Task: estimate the hybrid DFT (HSE06) result for CuAu-ordered AlGaAs2 (P-4m2) (+1% uniaxial strain along [100], other dimensions held).
Answer: theoretical bandgap 1.83 eV

Q: What does DFT-PBE give for SrMn4Cu5Zn2 (P4/mbm, tetragonal)?
A: The length of lattice vector a is 8.462 Å and the unit-cell parameter c is 5.227 Å.

Task: estimate the rev-vdW-DF2 result for ordered GeS0.5Se0.5 (Pmn2_1, orthorhombic) (+2.4% (010) biaxial strain, out-of-plane dimension fixed) (remark: doubtful).
Answer: harmonic average of the effective mass of holes over crystal directions 0.432 mₑ

Task: estimate the SCAN result for Ti4CP2 (P-62m).
Answer: DOS within ~0.4 eV of EF 0.595 states/eV per atom

Q: What does PET-OMat-S (machine-learned potential) give for Ti2AlN3 (P-3m1, trigonal)?
A: The V/N is 9.3 Å3/atom.

Task: estimate the SevenNet-0 (machine-learned potential) result for MgPbSSe (R3m, rhombohedral).
Answer: formation energy from the elements -0.90 eV atom⁻¹

Q: What does DFT-PBE give for ScCuS2 (P3m1, trigonal)?
A: The formation energy from the elements is -1.29 eV atom⁻¹.

Q: What does SevenNet-l3i5 (machine-learned potential) give for LaScIn6 (P4/mmm, tetragonal) (ε_biax = +2.4% in the (001) plane)?
A: The strain energy per atom is 4.462 meV per atom and the average in-plane stress (σxx + σyy)/2 (tensile > 0) is 1.127 GPa.

When MoSe2 (P63/mmc) is measured, the electron mass is 0.8 m_e (monolayer).
Task: estimate the DFT (LDA) result for 3R-MoSe2.
Answer: average electron effective mass 0.53 mₑ

As measured, unstrained CdS (hexagonal, P63mc) has a density of 4.82 g/cm³ (298 K).
Q: What does DFT-PBEsol give for CdS (P6_3mc, hexagonal) (ε_biax = +0.5% in the (10-10) plane)?
A: The unit-cell parameter c is 27.06 Å, the density ρ is 4.814 g/cm^3, the average nearest-neighbor distance is 2.528 Å, the shortest center-to-vertex distance in the Cd coordination polyhedron is 2.528 Å, the maximum distance from Cd to its first-shell neighbors is 2.531 Å and the lattice strain perpendicular to the (10-10) planes is -0.546 %.

Task: estimate the DFT (LDA) result for HfSSe (P2/m, monoclinic) (ε_biax = -1.5% in the (100) plane).
Answer: strain energy per atom 5.973 meV per atom and average in-plane stress (σxx + σyy)/2 (tensile > 0) -2.581 GPa

Task: estimate the DFT-PBEsol result for Mg10AlAs (Amm2, orthorhombic) (uniaxial strain ∥ [010]: -2.4%).
Answer: maximum distance from Mg to its first-shell neighbors 3.267 Å and average strain perpendicular to the loading direction 0.579 %

Experimentally, unstrained AlSb (F-43m) has a longitudinal speed of sound of 4.91 km/s, a transverse speed of sound of 2.84 km/s and a Debye temperature of 294 K. Experimentally, unstrained AlSb (zincblende, F-43m) has a Poisson's ratio of 0.33.
Q: What does MACE-MPA-0 (machine-learned potential) give for wurtzite AlSb (in the unit cell of GaSb)?
A: The second-order elastic constant C44 is 22.52 GPa, the Poisson's ratio (Hill) is 0.303, the polycrystalline longitudinal sound velocity is 4.553 km s⁻¹, the vt (polycrystal) is 2.419 km s⁻¹ and the Debye temperature from elastic constants is 259.9 K.

Task: estimate the DFT-PBE result for PbZnSSe (P4/mmm, tetragonal).
Answer: DOS within ~0.2 eV of EF 0.213 states/eV per atom and mean Fermi velocity ⟨vF⟩ 7.187 10⁵ m/s

Task: estimate the SCAN result for Ti3WAl8 (Amm2, orthorhombic).
Answer: DOS within ~0.4 eV of EF 0.484 states/eV per atom

Task: estimate the r²SCAN+D4 result for Na6LiAgS4 (C2/m).
Answer: theoretical lowest direct band-gap energy E_dir 3.178 eV